Computed values

Formula; Space group; Functional; Refractive index in the long-wavelength limit; High-frequency relative permittivity; Refractive index at a wavelength of 589 nm; Optical anisotropy Δn in the long-wavelength limit; Optical anisotropy Δn (589 nm); Direct absorption onset at α = 1 μm⁻¹ [eV]
KRhF6; R-3; r²SCAN shifted to the HSE06 gap; 1.81; 3.27; 2.87; 0.110; 2.333; 2.09